Calculated properties

## amorphous InGaZnO₄ with a low mass density of 5.24 g cm⁻³, O atom (bonded to 2 In and 2 Ga at 2.02 to 2.24 Å), melt-quench model no. 3, without defects
r2SCAN results
remark: such values missed their lab check; a learned potential made the glass
quadrupole coupling C_Q of ¹⁷O: -3.12 MHz
field-gradient asymmetry η: 0.52